Calculated properties

- cubic perovskite strontium nickelate: GGA-PBEsol density of states within about 0.2 eV of the Fermi level 1.112 states/eV per atom, spin polarisation near the Fermi level -80.45 %